formula; symmetry; case; method; remark; result
rutile O2Sn; -; (Zn_Sn + F_O) complex, charge 0, spin 1/2, about Cs symmetry, nucleus: Sn with 6 O at 1.99 to 2.16 Å, 2.16 Å from the atom with the most spin; DD-PBE0 on HSE06 geometries; -; spin density integrated over the atom's Voronoi cell -0.006 electrons
c-Si; -; (Na_i + Au_Si) complex, charge -1, spin 1/2, about C1 symmetry, nucleus: Au with 4 Si at 2.33 to 2.50 Å and 1 Na at 2.57 Å, part of the defect, 2.5 Å from the atom with the most spin; HSE06; -; "spin density integrated over the atom's Voronoi cell 0.188 electrons; net p-electron spin within the atom's projector augmented-wave sphere 0.064 electrons; atomic d spin population ρd (PAW sphere) 0.066 electrons"
hafnon (HfO4Si); -; (H_i + La_Hf) complex, charge +1, spin 1/2, about C1 symmetry, nucleus: Si with 4 O at 1.60 to 1.65 Å, 1.65 Å from the atom with the most spin; DD-PBE0 on HSE06 geometries; the defect's images may have set the spin's place; spin density integrated over the atom's Voronoi cell -0.007 electrons
HfO2; Pca2_1; (v_O + Al_Hf) complex, charge 0, spin 1/2, on the O site with 4 Hf at a mean 2.18 Å, about C1 symmetry, nucleus: Hf with 6 O at 2.03 to 2.22 Å, 3.5 Å from the atom with the most spin; r2SCAN on HSE06 geometries; the electron may be partly the host's own; spin density integrated over the atom's Voronoi cell 0.210 electrons
zinc-blende InP; -; (Cd_In + Cd_In) complex, charge -1, spin 1/2, about C2v symmetry, nucleus: In with 4 P at 2.55 to 2.56 Å, 10.54 Å from the atom with the most spin, mean of 2 alike; PBEsol on HSE06 geometries; probably depends on the cell's size; spin density integrated over the atom's Voronoi cell 0.002 electrons
HfZrO4; Pc; Al on Hf's site next to W on Hf's site, polar orthorhombic phase, Hf and Zr in alternate (001) planes, charge -1, spin 1, about C1 symmetry, nucleus: W with 7 O at 1.98 to 2.31 Å, part of the defect and with the most spin; HSE06; -; "spin density integrated over the atom's Voronoi cell 1.514 electrons; PAW-sphere s spin population of the atom 0.070 electrons; net p-electron spin within the atom's projector augmented-wave sphere 0.005 electrons; atomic d spin population ρd (PAW sphere) 1.452 electrons; f-projected spin magnetization within the atom's PAW sphere 0.001 electrons"
zinc-blende GeSi; F-43m; (O_i + P_Ge) complex, an ordered alloy, charge 0, spin 1/2, about Cs symmetry, nucleus: Ge with 4 Si at 2.40 to 2.41 Å, 7.86 Å from the atom with the most spin, mean of 4 alike; DD-PBE0 on HSE06 geometries; "this charge is never the stable one; probably depends on the cell's size; sensitive to the k-mesh"; spin density integrated over the atom's Voronoi cell 0.009 electrons
hexagonal La2O3; P-3m1; (v_O + Si_La) complex, charge 0, spin 1/2, on the O site with 4 La at a mean 2.39 Å, about Cs symmetry, nucleus: La with 6 O at 2.38 to 2.76 Å, with the most spin, mean of 2 alike; PBEsol on HSE06 geometries; this charge is never the stable one; spin density integrated over the atom's Voronoi cell 0.169 electrons